First-principles data

With DFT-HSE06, we obtain for BiNaTeO6 (space group P312) a theoretical lowest direct bandgap of 3.13 eV and a theoretical band gap with SOC of 2.94 eV.
With DFT-HSE06, we obtain for NaMgScTeSe2 (space group R-3m) a theoretical lowest direct bandgap of 1.69 eV.